Calculated properties

Within r2SCAN + one-dimensional multiphonon theory with HSE06 coupling, Hf_In-V_Ga in IGZO in P2/m (with its cations ordered, on the In site with 6 O neighbours at a mean 2.19 Å, net spin 2 μB at charge 0 and 1 μB at charge -1) (remark: one charge is never the lowest (negative U); near or past the s-wave limit, so it only shows fast capture; depends on where the coupling is taken; such values missed their lab check badly, and real capture can be far faster) is found to have a direct nonradiative multiphonon hole capture cross section at T = 300 K, initial charge state -1 of 1.3e-13 cm².
Within HSE06 + one-dimensional multiphonon theory, Al_Ga-V_N in gallium nitride (net spin 0 μB at charge +3 and 1 μB at charge +2) (remark: one charge is never the lowest (negative U); the pair isn't bound at some charges; from an extrapolated curve; other routes probably dominate; such values missed their lab check badly, and real capture can be far faster) is found to have an electron-capture cross section of the +3 charge state at 300 K, direct multiphonon process of 1.2e-19 cm², an electron-capture cross section of the +3 charge state at 150 K, direct multiphonon process of 5.6e-21 cm², an electron-capture cross section of the +3 charge state at 450 K, direct multiphonon process of 1.8e-18 cm², an electron capture coefficient C_n at 300 K by direct multiphonon capture, initial charge state +3 of 3.2e-12 cm³/s and a local Arrhenius activation energy of the electron-capture cross-section σ_n at about 300 K, trap charge +3 before capture of 0.16 eV.
N_O-N_O in monoclinic hafnium oxide in P2_1/c (on the O site with 3 Hf neighbours at a mean 2.08 Å and the O site with 3 Hf neighbours at a mean 2.08 Å, net spin 2 μB at charge +2 and 1 μB at charge +1) was studied in HISS + one-dimensional multiphonon theory with HSE06 coupling (remark: the spin is unsure; the host also self-traps holes; such values missed their lab check badly, and real capture can be far faster), where its direct nonradiative multiphonon hole capture cross section at T = 300 K, initial charge state +1 equals 2.8e-23 cm².
Sc on Si's site in 3C-SiC in F-43m (net spin 1 μB at charge 0 and 0 μB at charge -1) was studied in r2SCAN + one-dimensional multiphonon theory with HSE06 coupling (remark: from an extrapolated curve; near or past the s-wave limit, so it only shows fast capture; such values missed their lab check badly, and real capture can be far faster), where its direct nonradiative multiphonon hole capture cross section at T = 300 K, initial charge state -1 equals 1.4e-13 cm².